Calculated properties

| Formula | Symmetry | System | Functional | Remark | Result |
|---|---|---|---|---|---|
| gas-phase dissociation BH2(SiMe3) → BH(SiMe3) + H | - | - | r2SCAN-D4//ωB97X-D3(BJ) | not checked against measurements | dissociation energy at 0 K 4.08 eV |
| a-InGaZnO₄ model prepared by cooling at 270 K/ps | - | O atom (bonded to 3 Ga and 1 Zn; 3.33 Å from the defect) at an O vacancy (charge 0; the missing O was bonded to 1 In and 3 Zn; nearest metals In at 1.4 Å, Zn at 1.7 Å, Zn at 2.1 Å, Zn at 2.4 Å and Ga at 3.7 Å) | HSE06 on r2SCAN geometries | such values missed their lab check; a learned potential made the glass | ¹⁷O NMR quadrupolar coupling parameter C_Q -3.12 MHz |
| Mo(110) (clean surface) | - | TaCl5 adsorbed on a full inhibitor layer of butanethiol (bound by BuSH → C4H9S* + ½ H2; 5.9 per nm²), less one molecule per cell,, 10 Pa gas pressure, 1.54 nm² cell | transition-state theory on optB88-vdW//r2SCAN+rVV10 | not checked against measurements; its electronic state is in doubt; the adsorbed precursor is ionized, so this holds only at about one per cell; with estimated vibrations | log10 θeq of the intact molecule at 400 °C, neglecting reactions -7.4 |
| Ga₂O₃ with an amorphous structure | - | O atom (bonded to 3 Ga; 2.40 Å from the defect) at interstitial H (charge -1; as H on metal; nearest metals Ga at 1.5 Å, Ga at 2.9 Å, Ga at 2.9 Å, Ga at 3.0 Å and Ga at 3.3 Å) | DFT (r2SCAN) | not checked against measurements; a learned potential made the glass; usually not the lowest form at this charge; without the cell's charged background, about 0.2 eV higher per unit of positive charge; with the core hole its sign may differ | O 1s BE shift (initial state only) vs. mean O BE of the defect-free film -0.53 eV; defect-induced initial-state shift in the O 1s binding energy of the same atom -0.20 eV |
| hydrogen interstitial (H_i) in amorphous Ga-Zn oxide with Ga:Zn = 5:1 | - | mean of the samples | hybrid DFT (HSE06) | a learned potential made the glass; not checked against measurements; the RPA puts such levels lower in energy | E_CBM − ε(+1/-1) for the lowest-energy site at each q (hydride only at q = -1) -0.29 eV; trap depth below EC of the (+1/-1) level, with the energetically preferred site taken for each charge -0.18 eV |
| TiN | Fm3̄m | open ledge along [112̄] on the (111) surface terminated by the N layer, unreconstructed, one layer high, from the vicinal (153) surface with terraces 4.5 Å wide, second lowest-energy edge termination in PBEsol at midway chemical potentials, whose least coordinated atom is N with 2 neighbours, stoichiometric, for the Ti atom with 5 neighbours within 2.53 Å | DFT (PBEsol) | - | displacement u⊥ from the bulk lattice site (normal to the vicinal plane, positive outwards) 0.10 Å; average change from bulk in the lengths of bonds to neighboring atoms -2.4 %; occupied d-band center relative to the Fermi level -3.19 eV |
| saddle point for the gas-phase BBr₃ + BH₃ → BHBr₂ + BH₂Br ligand-exchange reaction | - | step 1 of the 2-step path with 2S+1 = 1 | ωB97X-D3(BJ) | - | imaginary-mode wavenumber (magnitude) 173 cm⁻¹; sum of Hirshfeld atomic charges Σq over the fragment from reactant 1 0.17 e |
| AlRh | Pm3̄m | freestanding 1.04-nm-thick (100)-oriented thin film, 7 atomic planes, top and bottom surfaces terminated by aluminum | PBEsol + non-self-consistent spin-orbit coupling on rescaled r2SCAN geometries | the relaxation wasn't fully converged; functionals differ widely on its moments; run without spin, though it may be magnetic | density of states at the Fermi level 0.824 states/(eV atom) |
| 4H-SiC | - | Si-site Ni (NiSi), Si_h site, net magnetic moment 1 μB when the charge is +1 and 2 μB when it is 0 | DFT (r2SCAN) | the carrier changes its orbital on the way; such barriers missed their lab check, and real ones can be far lower | nonradiative hole capture barrier in the Marcus approximation, charge state 0 before capture 0.01 eV |
| Ru | P6₃/mmc | exchange of a solute Ag atom with a neighboring Ru vacancy, jump vector (1, 1, 0) in fractional coordinates, jump length 2.7 Å | PBEsol + a wind-force scattering model | the same calculation in r2SCAN missed its lab check; the calculated sign isn't robust; its sign is often wrong in transition metals | electron-wind coefficient K = Z*_wind ρ for current along the jump (negative for a push along the electron flow) -5 μΩ·cm |
| Cu₂O(100) representing native copper oxide (bridging OH density 5.6 nm⁻²) versus a-SiO₂ (OH density 4.1 nm⁻²) | - | initial uptake of isopropoxodimethylaluminium with no inhibitor, precursor pressure of 10 Pa | transition-state theory on optB88-vdW//r2SCAN+rVV10 (no better than guessing on published processes) | r2SCAN+rVV10 missed its lab check on sticking probabilities; first steps on ideal surfaces, not a film's selectivity; one patch of a glass that a learned potential made; the reference surface relaxed to a lower form; the slab has a lower form; this approach missed its lab check on selectivity; uptake on SiO2 may be too high | decades of uptake selectivity, oxidised Cu over SiO₂, at 150 °C 0.0; decades of uptake selectivity, oxidised Cu over SiO₂, at 250 °C 0.0; decades of uptake selectivity, oxidised Cu over SiO₂, at 350 °C 0.0 |
| zinc-blende GeSi | - | Ge-site Ni (NiGe), ordered structure, neutral charge state | DFT (PBEsol) | rough, as its electronic state depends on the k-points; the force constants are rough | on-site force constant of Ni along the softest direction 10.5 eV/Å²; on-site force constant of Ni along the intermediate principal axis 10.5 eV/Å²; Ni self-force constant along the stiffest principal axis 16.4 eV/Å² |
| B19 IrW | - | orientation-averaged, single crystal, diffuse surface scattering (p = 0) | r2SCAN+SOC + a Boltzmann size-effect model | not checked against measurements; its bulk resistivity comes from a calculation that missed its lab check | ρ(295 K) of a square wire, w = h = 5 nm 32.1 μΩ·cm; ρ(295 K) of a square wire, w = h = 10 nm 22.9 μΩ·cm; ρ(295 K) of a square wire, w = h = 20 nm 18.3 μΩ·cm; ρ(295 K) of a square wire, w = h = 50 nm 15.7 μΩ·cm |
| amorphous In-Zn-O with In:Zn = 1:3 | - | O atom (bonded to 3 In and 1 Zn; 3.62 Å from the defect) at an O vacancy (charge 0; the missing O was bonded to 1 In and 3 Zn; nearest metals Zn at 1.7 Å, Zn at 1.9 Å, In at 2.2 Å, Zn at 2.4 Å and Zn at 3.1 Å) | HSE06 on r2SCAN geometries | such values missed their lab check; a learned potential made the glass; it may ionize in a larger cell | ¹⁷O NMR quadrupolar coupling parameter C_Q 3.52 MHz |
| a free-standing (112) film of 8 cation layers cut from tetragonal (P42/nmc) HfO2 | - | indexed on a 3.6 × 3.6 × 5.2 Å cell, with 3 × (O replaced by 2 F) on each face per 36 Å² cell | r2SCAN+rVV10 | not checked against measurements; the film left that phase as it relaxed, and what it became depends on the search | expansion (+) or contraction (−) of the 1–2 cation layer spacing relative to bulk (numbering starts at the outermost layer, both faces averaged) -3.9 %; expansion (+) or contraction (−) of the 2–3 cation layer spacing relative to bulk (numbering starts at the outermost layer, both faces averaged) 8.9 %; expansion (+) or contraction (−) of the 3–4 cation layer spacing relative to bulk (numbering starts at the outermost layer, both faces averaged) 5.9 %; expansion (+) or contraction (−) of the 4–5 cation layer spacing relative to bulk (numbering starts at the outermost layer, both faces averaged) -0.1 % |
| La-doped wurtzite Al₀.₆₇Sc₀.₃₃N with La on 16.7% of cation sites | - | σ = 0, Al₂₄Sc₁₆La₈N₄₈ SQS (one configuration), homogeneous P reversal, wurtzite → h-BN-like → inverted wurtzite | r2SCAN+rVV10 | not checked against measurements | polarization switching barrier 150.9 meV per formula unit; total energy change on polarization reversal with the dopant configuration frozen 2.8 meV per formula unit; c-axis spontaneous polarization, half the polarization change on switching 95.9 μC/cm² |
| Ta(NMe2)5 adsorbed on W(110), with half a layer of O in threefold hollows (2×1) | - | 0.88 intact molecules per nm² | r2SCAN+rVV10 | - | substrate deformation energy E_def,sub 0.05 eV; adsorbate contribution to the deformation energy 0.23 eV; interaction energy of the strained adsorbate and surface in the distortion/interaction analysis -1.61 eV; nonlocal vdW term of the adsorption energy -1.06 eV |
| amorphous MgAl2O4 | - | reaction Mg-O + H2O → Mg-OH + H-O of one molecule with one Mg-O bond, at one 2.14 Å bond picked for a low product, with the attacked Mg bonded to 5 O, and the leaving O to 2 Al and 2 Mg at angles of 106°, 116° and 130° to the bond | r2SCAN on r2SCAN+rVV10 geometries | barely checked against measurements; a learned potential made the glass; other bonds change too; probably about 0.2 eV too low, to judge by coupled cluster on molecules; the search is unsure in glasses with a metal; includes a lasting rearrangement of the glass | TS energy (relative to the isolated molecule and bare glass) 0.30 eV |
| reaction Ti(N(CH3)2)2(Cp)* → Ti(N(CH3)2)2* + (Cp)* on Al-terminated Al3Ti(110) | - | - | rev-vdW-DF2 | this method puts whole depositions too far uphill | ΔE_rxn (species adsorbed separately) 0.51 eV |
| dissociative attachment process e + CBr₂ → Br + CBr⁻ in the gas phase | - | - | PBE0-D3(BJ)//ωB97X-D3(BJ) | not checked against measurements | thermochemical onset at 0 K 1.20 eV |
| a parallel bilayer of H-MoTe2 in AbA AbA stacking | - | under a vertical pressure of 4 GPa, sites lettered from the bottom, anions in capitals | DFT-LDA | not checked against measurements | stacking energy (enthalpy) relative to AbA BcB 289.82 meV per unit cell; perpendicular distance between facing atomic planes of neighbouring layers 3.710 Å |
| the gas-phase dissociative ionization e⁻ + ZrMeCl → ZrCl + CH3⁺ + 2 e⁻ | - | - | CCSD(T)//ωB97X-D3(BJ) | not checked against measurements; a ground state's spin is unsure | thermochemical onset at 0 K 12.98 eV |
| amorphous SiO2 with 4.1 OH per nm² | - | reaction [C2H3O2]* + Ru(cymene)(chd) → [C2H3O2]Ru(cymene)* + chd (Ru(cymene)(chd) = (1,3-cyclohexadiene)(p-cymene)ruthenium) at a full inhibitor layer of acetic acid (bound by AcOH + OH* → C2H3O2* + H2O; 3.4 per nm²), 1.45 nm² cell, gas at 10 Pa | transition-state theory on r2SCAN+rVV10 | not checked against measurements; from a constrained structure, not a true saddle; one patch of a glass that a learned potential made; the products lie above the transition state; the slab has a lower form; with estimated vibrations | activation energy for reaction out of the adsorbed state from the Arrhenius equation at 250 °C 3.03 eV; log10 of the prefactor of the reaction from the adsorbed state in s⁻¹ at 250 °C 12.2; log10 of the forward rate constant from the adsorbed state (s⁻¹) at 250 °C -16.9; log10 of the reaction probability at 250 °C -31.2 |
| Ta2Si | I4/mcm | interstitial O | r2SCAN + defect scattering theory | not checked against measurements; spin-orbit coupling would change it | isotropic average of the dilute-limit defect resistivity per at.% 28.1 μΩ cm per at.%; dilute-limit defect resistivity per at.% for current along a 32.1 μΩ cm per at.%; c-axis residual resistivity per atomic percent in the dilute limit 19.9 μΩ cm per at.% |
| gas-phase dissociative electron attachment e⁻ + GaCl2(dmae) → GaCl2 + dmae⁻ | - | dmae: 2-dimethylaminoethoxo | ωB97M-V//ωB97X-D3(BJ) | not checked against measurements | thermochemical onset at 0 K 3.03 eV |
| CH₃CH(a) → CH₃C(a) + H(a) on the Si-terminated (101̄2) face of TaSi₂ | - | - | harmonic transition-state theory on rev-vdW-DF2 | this method missed its lab check on barriers | log10 of the forward rate coefficient in s⁻¹ at 200 °C 9.6; log10 of the forward rate coefficient in s⁻¹ at 300 °C 10.2; log10 of the forward rate coefficient in s⁻¹ at 400 °C 10.6; log10 of the reverse rate coefficient in s⁻¹ per surface site at 300 °C, for unit coverages of the reacting species 7.5 |
| amorphous HfO₂ layer between (001)-oriented TiN electrodes with an additional 5.2 oxygen atoms per square nanometre | - | Ti atom (bonded to 1 O at 2.00 Å and 5 N at 2.07 to 2.21 Å; 2.5 Å from the defect's centre; in the electrode's outer plane) at interstitial H (2.4 Å into the amorphous HfO2 from the electrode's outer plane) in a stack | LAK ΔSCF on r2SCAN geometries | atoms' shifts narrowly missed their lab check; one small model of the interface; the stack has a lower, rebuilt form | EB(Ti 2p, with defect) − EB(Ti 2p, same atom without defect) 0.02 eV |
| solid In2I6 | - | molecular crystal, space group P21/c, 2 formula units per primitive cell, hypothetical packing copied from the Ga analogue | r2SCAN-D4//rev-vdW-DF2 | the same calculation in rev-vdW-DF2 missed its lab check on differences between like compounds; melting and decomposition are ignored; the real compound may be bridged, and far less volatile | log10 of the vapor pressure in Pa at 25 °C -0.9; log10 of the vapor pressure in Pa at 150 °C 4.2; log10 of the vapor pressure in Pa at 200 °C 5.5; log10 of the vapor pressure in Pa at 250 °C 6.5; sublimation point at 1 Torr 361 K |
| (0001)-oriented α-Al₂O₃ with a hydroxylated surface (15.3 bridging OH sites/nm²) | - | band of the umbrella of SiH3 bonded to O (one mode per cell) at the reacting site after the step O-H* + SiH3(NSi2H6) → O-SiH3* + disilazane, slab model with a cell area of 1.4 nm² | r2SCAN+rVV10 | such values missed their lab check in r2SCAN+rVV10; the product may have lower forms | harmonic frequency 1045 cm⁻¹; harmonic wavenumber after deuteration (H → D) 766 cm⁻¹ |
| amorphous Si3N4 with 4.3 NH2 and 4.3 NH per nm² | - | (1,3-cyclohexadiene)(p-cymene)ruthenium adsorbed on a full inhibitor layer of acetylacetone (enol) (bound by Hacac + NH2* → C5H7O2* + NH3; 3.4 per nm²), 1.16 nm² cell | transition-state theory on rev-vdW-DF2//r2SCAN+rVV10 | not checked against measurements; one patch of a glass that a learned potential made; the slab has a lower form; with estimated vibrations | Arrhenius Ea for molecular desorption at 250 °C 0.65 eV; lg(k_des/s⁻¹), molecular desorption, T = 150 °C 11.2; lg(k_des/s⁻¹), molecular desorption, T = 250 °C 12.7 |
| h-BN | P63/mmc | interstitial Pd | r2SCAN+rVV10 | - | Q_Bader(Pd), q = +2 0.70 e; Q_Bader(Pd), q = +1 0.45 e; Q_Bader(Pd), q = 0 0.10 e; Q_Bader(Pd), q = -2 -0.46 e |
| In₂O₃ with an amorphous structure | - | In atom (with a share of the trapped electrons; neighbours O at 2.11, 2.24, 2.24 and 2.27 Å; nearest metal In at 2.87 Å; 3.12 Å from the defect) at interstitial H (charge -1; as a hydroxyl; nearest metals In at 2.6 Å, In at 2.7 Å, In at 3.0 Å, In at 3.1 Å and In at 3.2 Å) | LAK on r2SCAN geometries | such values missed their lab check, which had only other elements; a learned potential made the glass; it may ionize in a larger cell; metals trap two of the electrons, and in HSE06 such forms are almost never as stable as charge +1; includes a lasting rearrangement of the glass | C_Q(¹¹⁵In) 292 MHz; asymmetry ηQ of the quadrupole coupling tensor 0.72 |